aqueous cleavage of the Si-C bond of SiH-CH2 at a corner of the cage Si4(CH2)6, whose other corners bear H (a cluster model of SiC) by water, 3 additional explicit water molecules, pure water, associative mechanism by ωB97M-V/SMD//B3LYP-D4 (remark: this method missed its lab check; the change with temperature is unreliable) -> Gibbs energy barrier at 80 °C (largest rise from the reactants or any minimum reached first) 226.5 kJ/mol, log10 of the Eyring rate per bond in s⁻¹ (80 °C, in pure water) -20.6, Gibbs energy barrier at 160 °C (largest rise from the reactants or any minimum reached first) 238.7 kJ/mol, log10 of the Eyring rate per bond in s⁻¹ (160 °C, in pure water) -15.8
aniline adsorbed on fluorinated rutile GeO2(110), with 5.6 terminal F and 5.6 bridging F per nm², coverage 0.93 per nm², intact by r2SCAN+rVV10 (remark: the gap nearly closes, so it's sensitive to the cell and method) -> shortest hydrogen bond (N-H···F, from the adsorbate's H to the acceptor) 2.08 Å, largest change in C-N bond length on adsorption -0.041 Å, largest change in C-C bond length on adsorption 0.017 Å
MoO2(acac)2 adsorbed on Mo(321) precovered with 16.2 B per nm², 1.67 nm² cell, acac: acetylacetonate by rev-vdW-DF2 -> net Bader charge on the adsorbate -1.32 e, work function change on adsorption -1.01 eV, highest harmonic wavenumber of the adsorbate 3109 cm-1
5-atom Sb cluster on H-covered Si(100)-(2×1), each dimer atom bearing one H, most favorable lying-down configuration by r2SCAN+rVV10 (remark: the flat form isn't level) -> shortest Sb-Sb distance within the cluster 2.67 Å, shortest distance to a surface H atom 3.05 Å, net Bader charge on the cluster 0.09 e, net Hirshfeld spin moment on the cluster 1.0 μB, adhesion energy against the free cluster frozen in this shape (positive if bound) 0.61 eV
4H-SiC in P63mc, Mg on Si's site next to Ti on Si's site, 4H polytype, charge -1, spin 1/2, on the quasi-cubic site of Si and the quasi-cubic site of Si, about C1 symmetry, nucleus: Mg with 4 C at 2.07 to 2.18 Å, part of the defect, 2.18 Å from the atom with the most spin by HSE06 (remark: the isotropic part lacks core polarization) -> isotropic ²⁵Mg hyperfine coupling a 4.80 MHz, axial ²⁵Mg hyperfine coupling b (A∥ = a + 2b) -3.31 MHz
WC in P-6m2, Sb on C's site, rich limits set by the pure elements or spontaneous vacancies, ignoring other compounds by optB86b-vdW on r2SCAN geometries (remark: not checked against measurements) -> solution energy (W-rich, Sb from bulk Sb) 8.19 eV, solution energy (C-rich, Sb from bulk Sb) 8.68 eV
antipolar orthorhombic (Pbca) HfO2 with Er on 6.25% of the cation sites and compensating vacancies on 1.56% of the O sites, clamped to the polar phase's (001) plane at 0% biaxial strain, in its own lowest orientation, one quasi-random Hf30Er2O63 cell by PBEsol (remark: not checked against measurements) -> energy relative to the polar Pca21 film -11.1 meV per formula unit
Zr in P63/mmc, Sc migration by the vacancy mechanism, on Zr's site, paired with a vacancy of Zr by optB86b-vdW on r2SCAN geometries (remark: the same calculation in r2SCAN missed its lab check on differences between solutes) -> activation energy of diffusion with equilibrium vacancies 2.80 eV, activation energy of diffusion at a fixed vacancy concentration 0.63 eV